Simulation summary

r²SCAN+rVV10 run on monoclinic C16H16N2O4S (No. 4) finished: electron mass (along a) = 3.7 m_e, electron mass (along b) = 4.4 m_e